hydroxylated α-Al$_{2}$O$_{3}$(0001) termination with 15.3 μ-OH/nm², surface O atom (bonded to H and 2 Al, and to Ti of the adsorbate; donating 2 H bonds to O; 0.2 Å above the adsorbate-free surface's top heavy atom) beside intact adsorbed Ti(OMe)4, surface coverage 0.73 nm⁻² | PBEsol ΔSCF on r2SCAN+rVV10 geometries (remark: its lab check passed, but had no case like this) | core-level O 1s binding energy (from the vacuum level of the adsorbate-free surface, calibrated to one measured line) 535.83 eV | core-level O 1s binding-energy shift (relative to the substrate's own line) 1.49 eV